First-principles data

Compound	Space group	Case	Functional	Remark	Result
L12 Cu3Pd	Pm-3m	-	optPBE-vdW	-	density of electronic states g(E) within roughly 0.4 eV on either side of the Fermi level 0.381 states/eV per atom
Mn2Co21B6	Fm-3m	-	PBEsol	-	density of electronic states g(E) within roughly 0.4 eV on either side of the Fermi level 1.223 states/eV per atom; spin polarization near the Fermi level -20.20 %; largest local magnetic moment (spin contribution) 2.345 μB
CoAl5	I4/mcm	neutral Al-on-Co antisite, 24-atom cell	HSE06	-	density of electronic states g(E) within roughly 0.4 eV on either side of the Fermi level 0.278 states/eV per atom
Pd2In3	P-3m1	Y substituting for Pd, 5.56% Y	r2SCAN	-	density of electronic states g(E) within roughly 0.4 eV on either side of the Fermi level 0.311 states/eV per atom
monoclinic Al2InNiRh2Hf3	Cm	Al_{Rh} (q = 0), 27 atoms/cell	r2SCAN+rVV10	-	density of electronic states g(E) within roughly 0.4 eV on either side of the Fermi level 0.368 states/eV per atom
tetragonal InNiRh2B	P4/mmm	In_{Rh} (q = 0), 30 atoms/cell	r2SCAN	-	density of electronic states g(E) within roughly 0.4 eV on either side of the Fermi level 0.412 states/eV per atom
rhombohedral Mg17Ba2	R-3m	Va_{Ba} (q = 0), 38 atoms/cell	r2SCAN	-	density of electronic states g(E) within roughly 0.4 eV on either side of the Fermi level 0.483 states/eV per atom
tetragonal CuZrSiP	P4/nmm	Fe_{Cu}, 1 of 8 replaced	r2SCAN	doubtful	density of electronic states g(E) within roughly 0.4 eV on either side of the Fermi level 0.198 states/eV per atom
RuFeAl2	Fm-3m	-	PBEsol	-	density of electronic states g(E) within roughly 0.4 eV on either side of the Fermi level 1.001 states/eV per atom; spin polarization near the Fermi level -60.79 %; largest local magnetic moment (spin contribution) 1.122 μB
monoclinic BiNb5	C2/m	Sb_{Bi}, 1 of 4 replaced	HSE06	-	density of electronic states g(E) within roughly 0.4 eV on either side of the Fermi level 0.582 states/eV per atom
rhombohedral Cu2MgBa	R-3m	Pb_{Mg}, 1 of 8 replaced	PBEsol	-	density of electronic states g(E) within roughly 0.4 eV on either side of the Fermi level 0.532 states/eV per atom
orthorhombic Al4Ag2MoNb	Pmm2	-	HSE06	-	density of electronic states g(E) within roughly 0.4 eV on either side of the Fermi level 0.508 states/eV per atom
Zr2Hf2S5Te3	-	two-dimensional crystal	r2SCAN	-	density of electronic states g(E) within roughly 0.4 eV on either side of the Fermi level 0.140 states/eV per atom
tetragonal ScBa2N4	I4/mmm	-	r2SCAN	-	density of electronic states g(E) within roughly 0.4 eV on either side of the Fermi level 1.006 states/eV per atom
ScHf4N5	C2/m	-	r2SCAN	-	density of electronic states g(E) within roughly 0.4 eV on either side of the Fermi level 0.257 states/eV per atom
tetragonal AlCuCr	P4/nmm	Cd_{Al}, 1 of 8 replaced	PBEsol	-	density of electronic states g(E) within roughly 0.4 eV on either side of the Fermi level 0.476 states/eV per atom